First-principles data

Crystal & Space group & Functional & Formation energy [eV atom⁻¹] \\
\hline
Lu$_2$InH & I-4m2 & r2SCAN meta-GGA & -0.6 \\